First-principles data

Q: What does PET-MAD-S 1.6 (machine-learned potential) give for GeSi5 (space group I-4m2) (-0.5% biaxial strain in the (110) plane)?
A: The strain energy per atom is 0.414 meV/atom and the average in-plane stress (tensile positive) is -0.685 GPa.

Task: estimate the SevenNet-l3i5 (machine-learned potential) result for FePtNi2 (space group R-3m) (-0.5% uniaxial strain along [0001]).
Answer: strain energy per atom 0.280 meV/atom and applied uniaxial stress (σ > 0 for tension) -1.440 GPa

Q: What does MACE-MPA-0 (machine-learned potential) give for Pt₂ZnAg (space group P4/mmm) (-3% equibiaxial strain in (001), other strain components zero)?
A: The strain energy per atom is 33.10 meV/atom and the average in-plane stress (tensile positive) is -12.43 GPa.

Q: What does revPBE+D3(BJ) give for zinc blende germanium carbide (space group F-43m) (+1% biaxial strain parallel to (001))?
A: The strain energy per atom is 2.638 meV/atom and the average in-plane stress (tensile positive) is 3.517 GPa.

Task: estimate the DFT-PBEsol result for hafnium titanate (HfTiO₄) (space group Pc) (-1.5% biaxial strain parallel to (010)).
Answer: strain energy per atom 6.912 meV/atom and average in-plane stress (tensile positive) -6.775 GPa

Task: estimate the DFT-r2SCAN result for GaAlAsSb (space group P3m1) (-0.5% uniaxial strain along [1-100]).
Answer: strain energy per atom 0.203 meV/atom and applied uniaxial stress (σ > 0 for tension) -0.499 GPa

Task: estimate the PET-MAD-S 1.6 (machine-learned potential) result for KSn₃P₃ (space group Pnma) (-3.6% axial strain in the [010] direction).
Answer: strain energy per atom 8.949 meV/atom and applied uniaxial stress (σ > 0 for tension) -2.797 GPa

Task: estimate the MACE-MPA-0 (machine-learned potential) result for delafossite AgTaN₂ (+2% biaxial strain parallel to (0001)).
Answer: strain energy per atom 11.66 meV/atom and average in-plane stress (tensile positive) 6.386 GPa

Q: What does MACE-MPA-0 (machine-learned potential) give for MnFePt3Ni3 (space group P-4m2) (+1.5% biaxial strain in the (001) plane)?
A: The strain energy per atom is 5.045 meV/atom and the average in-plane stress (tensile positive) is 3.924 GPa.

Task: estimate the DFT (LDA) result for WMoO6 (space group P4cc) (-0.5% biaxial strain in the (001) plane) (remark: doubtful: it includes the strain energy of another functional's geometry).
Answer: strain energy per atom -0.779 meV/atom

Task: estimate the PET-OMAD-S (machine-learned potential) result for Rh₅B₄ (space group P6₃/mmc) (-1.5% axial strain in the [11-20] direction).
Answer: strain energy per atom 1.628 meV/atom and applied uniaxial stress (σ > 0 for tension) -3.255 GPa

Q: What does MACE-MPA-0 (machine-learned potential) give for Cd₄Zn₂SSe₅ (space group P3m1) (-0.5% biaxial strain parallel to (0001))?
A: The strain energy per atom is 0.359 meV/atom and the average in-plane stress (tensile positive) is -0.425 GPa.